Formula & Space group & Case & Theory & Remark & Result \\
\hline
ordered Hf0.5Zr0.5O2 & Pc, No. 7 & C_O–Sc_Hf complex, polar orthorhombic phase, Hf and Zr in alternate (001) planes, charge -1, on the O site with 2 Hf at 2.04 to 2.13 Å and 1 Zr at 2.17 Å, atom: C with 1 O at 1.53 Å, 2 Zr at 2.17 to 2.55 Å, 1 Hf at 2.19 Å and 1 Sc at 2.20 Å, part of the defect & DFT-r2SCAN & - & Bader charge of C (ground state) -0.97 e \\
hydroxylated α-cristobalite SiO2(101) (single silanols, 4.9 OH/nm²) & - & band of the O-H stretch of OH bonded to Hf (the 3rd highest in wavenumber of 3 such; one mode per cell) at the reacting site after the step O-Hf(NEtMe)(OH)2* + H2O → O-Hf(OH)3* + HNEtMe (earlier: Hf(NEtMe)4 binds at O-H and loses NEtMe as HNEtMe, then H2O replaces the grafted group's NEtMe with OH, releasing HNEtMe (twice)), computational cell 1.6 nm² in area & DFT-PBEsol & not checked against measurements; the product may have lower forms & infrared intensity (per cell, field normal to the surface) 26 km/mol \\
anatase TiO2 & I41/amd & F on O's site next to Y on Ti's site, charge +1, spin 1/2, about C2v symmetry, nucleus: Ti with 6 O at 1.82 to 2.14 Å, 2.14 Å from the atom with the most spin, mean of 2 alike & DFT-HSE06 & a lower, rearranged state exists & net p spin on the atom (in its PAW sphere) -0.003 electrons; net d spin on the atom (in its PAW sphere) -0.018 electrons \\
Zn substituting for Ir at the Σ3 (112)[1-10] symmetric tilt grain boundary in IrAl with the CsCl structure & - & solute at the Ir site with the most free volume, 1 atom per 0.88 nm² & DFT-r2SCAN & not checked against measurements & segregation energy from a substitutional site in bulk IrAl (negative if bound) 0.35 eV \\
amorphous Ga-Zn mixed oxide with a molar Ga-to-Zn ratio of 1:2 & - & Ga atom (bonded to 4 O; 3.74 Å from the defect) at interstitial H (charge -1; as H on metal; nearest metals Zn at 1.7 Å, Ga at 1.8 Å, Ga at 2.7 Å, Zn at 2.8 Å and Zn at 3.0 Å) & DFT-r2SCAN & not checked against measurements; a learned potential made the glass; usually not the lowest form at this charge; includes a lasting rearrangement of the glass; without the cell's charged background, about 0.2 eV higher per unit of positive charge; with the core hole its sign may differ & initial-state Ga 1s binding-energy shift (relative to its element's mean in the defect-free film) -0.09 eV; initial-state Ga 1s binding-energy shift (relative to the same atom without the defect) -0.09 eV \\
ZnTe & F-43m, No. 216 & C_Zn, neutral, defect concentration 1 × 10²⁰ cm⁻³ & r2SCAN + T-matrix and Boltzmann transport & this method missed its lab check & mean phonon-defect scattering rate from the force-constant change alone (0.5 THz) 0.33 ns⁻¹; mean phonon-defect scattering rate from the force-constant change alone (1 THz) 12 ns⁻¹; mean phonon-defect scattering rate from the force-constant change alone (1.5 THz) 42 ns⁻¹; mean phonon-defect scattering rate from the force-constant change alone (2 THz) 32 ns⁻¹ \\
non-crystalline SrTiO3 & - & reaction Ti-O + H2 → Ti-H + H-O of one molecule with one Ti-O bond, at one 1.84 Å bond picked for a low product, with the attacked Ti bonded to 5 O, and the leaving O to 1 Ti and 4 Sr at angles of 89°, 95°, 105° and 159° to the bond & transition-state theory on r2SCAN+rVV10 & not checked against measurements; a learned potential made the glass; other bonds change too; may be several orders of magnitude too high; the search is unsure in glasses with a metal; reducing the cations instead may be far more favourable; the attacked bond doesn't fully break; no tunnelling or back reaction & log10 of the rate per bond in s⁻¹ (in equilibrium with the gas at 1 bar, 25 °C) -15.0 \\
amorphous In-Ga mixed oxide with a molar In-to-Ga ratio of 2:1 & - & O atom (bonded to 3 In and 1 Ga at 2.02 to 2.28 Å), defect-free, melt-quenched sample 7 & DFT-r2SCAN & such values missed their lab check; a learned potential made the glass & quadrupole coupling C_Q of ¹⁷O 1.95 MHz; field-gradient asymmetry η 0.36 \\
TaN & P-6m2, No. 187 & cleavage fracture on a (10-10) plane decorated with O_N substitutional defects, WC structure type, 2.95 O/nm² = 1 per 4 primitive 2D cells, no net cell charge, interplanar spacing at the cut 1.70 Å, terminations N and Ta on the two faces & r2SCAN+rVV10 on r2SCAN geometries & not checked against measurements; r2SCAN probably overstates the clean faces' magnetism; the clean faces are a reconstruction, which may need heat to form & change in the relaxed work of separation per O atom (its segregation energy from the crystal to the new surface, negative if it embrittles) -2.55 eV; relative change in the relaxed work of separation (from the pure crystal's) -24.5 %; relaxed work of separation (both faces together) 3.73 J/m² \\
the reaction WOI3* → WI3* + O* on W(110) & - & - & harmonic transition-state theory on r2SCAN+rVV10//rev-vdW-DF2 & the same calculation in rev-vdW-DF2 missed its lab check on barriers; further bonds break past the saddle & log10 of the forward rate constant in s⁻¹ (200 °C) 11.3; log10 of the forward rate constant in s⁻¹ (300 °C) 11.6; log10 of the forward rate constant in s⁻¹ (400 °C) 11.7 \\
diamond (C) & - & Pd_C, N↑ − N↓ equivalent to 0 μB at q = +2 and 1 μB at q = +1 & r2SCAN + one-dimensional multiphonon theory with HSE06 coupling & the carrier changes its orbital on the way; other routes probably dominate; such values missed their lab check badly, and real capture can be far faster & direct multiphonon capture cross-section at 300 K (hole capture at charge +1) 2.3e-20 cm² \\
gaseous Si(NHtBu)2 & - & name: bis(tert-butylamido)silicon & binary-encounter-Bethe (BEB) theory on G0W0 levels//ωB97X-D3(BJ) & not checked against measurements & total electron-impact ionization cross section at 70 eV 32.5 Å²; total electron-impact ionization cross section at 100 eV 31.3 Å²; total electron-impact ionization cross section at 200 eV 24.4 Å²; total electron-impact ionization cross section at 500 eV 14.1 Å²; total electron-impact ionization cross section at 1000 eV 8.53 Å² \\
Pt(MeCp)Me3 adsorbed on bare wurtzite ZnO(10-10) & - & coverage 0.75 per nm², intact & r2SCAN+rVV10 & partly dissociated, with a bond stretched by over 18% & shortest bond from adsorbate Pt to surface O 2.29 Å; shortest bond from adsorbate C to surface Zn 2.14 Å; largest change in Pt-C bond length on adsorption 1.338 Å; largest change in C-C bond length on adsorption -0.016 Å; largest change in C-H bond length on adsorption 0.013 Å \\
bare monoclinic HfO2(-111) & - & etch step *HfF + HF(g) → *HfF-F + H (on 1 O), where F is shared with Hf (HF splitting its H-F bond; once the site has reacted with 1 HF), 1.31 nm² cell & rev-vdW-DF2//r2SCAN+rVV10 & not checked against measurements & adsorption energy before reaction (negative if bound) -1.11 eV; reaction energy (from the separated reactants to the product) -1.24 eV \\
amorphous In-Ga-Zn oxide (In:Ga:Zn = 1:3:2) & - & O atom (bonded to 1 In, 1 Ga and 1 Zn; 2.95 Å from the defect) at interstitial H (charge -1; as H on metal; nearest metals Zn at 1.7 Å, Zn at 1.7 Å, Ga at 2.6 Å, Ga at 3.0 Å and Zn at 3.6 Å) & HSE06 on r2SCAN geometries & such values missed their lab check; a learned potential made the glass; usually not the lowest form at this charge & quadrupole coupling C_Q of ¹⁷O 5.72 MHz \\
bare h-La2O3(0001) slab & - & reaction La* + 3 Hacnac(g) → La vacancy holding 3 H + La(acnac)3(g) (acnac = 4-iminopent-2-en-2-olate) at a top La atom (originally bonded to 6 O), periodic surface cell, 1.20 nm² in area & HSE06-D3(BJ)//r2SCAN+rVV10 & r2SCAN+rVV10 missed its lab check on which materials etch & overall reaction energy per atom removed -0.60 eV \\
reaction Ti(CH3)2Cp2* → Ti(CH3)Cp2* + CH3* on Si-terminated C54-TiSi2(111) precovered with 17.6 Ti per nm² & - & slab area 1.82 × 10⁻¹⁴ cm² per cell & harmonic transition-state theory on optB88-vdW//rev-vdW-DF2 & the same calculation in rev-vdW-DF2 missed its lab check on clean surfaces' barriers; the program warned about an electronic state; it may split as it lands; a lower path, on which other bonds change too, may exist; only an estimate, as no saddle converged; may be too fast, as any rise to the separated fragments isn't counted & log10 of the forward rate constant in s⁻¹ (200 °C) 9.9; log10 of the forward rate constant in s⁻¹ (300 °C) 10.7; log10 of the forward rate constant in s⁻¹ (400 °C) 11.2 \\
amorphous In-Ga-Zn oxide (In:Ga:Zn = 5:1:6) & - & O atom (bonded to 2 In and 2 Zn; 2.74 Å from the defect) at an O vacancy with one H 2.5 Å away (charge -1; as H on metal; the missing O was bonded to 3 In; the metals nearest to the vacant site are In at 1.9 Å, In at 2.2 Å, In at 2.4 Å, In at 2.5 Å and Ga at 3.6 Å) & HSE06 on r2SCAN geometries & such values missed their lab check; a learned potential made the glass; it may ionize in a larger cell; metals trap two of the electrons, and in HSE06 such forms are almost never as stable as charge +1; includes a lasting rearrangement of the glass & quadrupole coupling C_Q of ¹⁷O 1.22 MHz \\
wurtzite Zn0.67Mg0.33O:In with 8.33% cation-site substitution and 4.17% of cation sites vacant for charge compensation & - & zero external stress, single Zn26Mg16In4O48 SQS cell, lowest-lying free (unconstrained) switching path found, 48-f.u. cell & r2SCAN+rVV10 & the saddle is unconfirmed & volume per cation site (at the transition state) 23.43 Å³; c/a ratio (at the transition state) 1.426; theoretical band gap (at the transition state) 1.80 eV \\
F occupying the oxygen site in amorphous 2:2:1 In-Ga-Zn oxide & - & O site, d(In–O) = 2.05, 2.13, 2.16 Å in the defect-free cell & DD-PBE0 & a learned potential made the glass; not checked against measurements; one site in one model; includes a lasting rearrangement of the glass & transition level below conduction band (+1/-1) 0.14 eV \\
rhombohedral LaAlO3 & - & Si_Al–Sr_La complex, charge 0, atom: Sr with 12 O at 2.58 to 2.86 Å and 2 Al at 3.26 Å, part of the defect & HSE06 ΔSCF on r2SCAN geometries & such values missed their lab check, which had only other elements & core-level Sr 3d binding-energy shift (relative to Sr on La's site at charge -1) 0.09 eV \\
gaseous Hacac & - & name: acetylacetone (enol) & binary-encounter-Bethe (BEB) theory on G0W0 levels//ωB97X-D3(BJ) & not checked against measurements & electron-impact ionization rate coefficient (Maxwellian electrons, kT = 2 eV) 3.1e-16 m³/s; electron-impact ionization rate coefficient (Maxwellian electrons, kT = 3 eV) 2.5e-15 m³/s; electron-impact ionization rate coefficient (Maxwellian electrons, kT = 5 eV) 1.7e-14 m³/s; electron-impact ionization rate coefficient (Maxwellian electrons, kT = 10 eV) 9.7e-14 m³/s \\
amorphous HfO2 film on a monolayer of WSe2 & - & O atom (bonded to 3 Hf at 1.96 to 2.24 Å; 1.9 Å from the defect's centre; 3.8 Å into the amorphous HfO2 from the interface) at an O vacancy (charge +2; 4.2 Å into the amorphous HfO2 from the interface) in a stack & HSE06 on HSE06+D3(BJ) geometries & one small model of the interface; atoms move off their sites & intrinsic-atomic-orbital (IAO) charge of O (ground state) -0.72 e \\
aqueous conversion of [Sn(CH2N5)(CH3N5)(OH)] (trigonal pyramidal, singlet, ligand bound by 2 ring N, protonated at ring N) to [Sn(CH2N5)2(H2O)3] (square pyramidal, singlet, ligand bound by 2 ring N) & - & balanced by liquid water; ligand, in any protonation state: 5-aminotetrazolate & ωB97M-V/SMD//B3LYP-D4 with 12 explicit outer waters and a learned potential's vibrations & not checked against measurements; unsure by about 10 kJ/mol & standard Gibbs energy change at 25 °C 28.0 kJ/mol \\